First-principles data

* InGaZnO$_4$ in a low-density amorphous state at 4.75 g/cm³, Zn atom (bonded to 4 O; 3.73 Å from the defect) at interstitial H (charge -1; as H on metal; nearest metals In at 1.7 Å, Ga at 2.8 Å, Ga at 3.5 Å and Zn at 3.7 Å): HSE06 on r2SCAN geometries (remark: such values missed their lab check; a learned potential made the glass; usually not the lowest form at this charge) quadrupole coupling C_Q of ⁶⁷Zn 44.4 MHz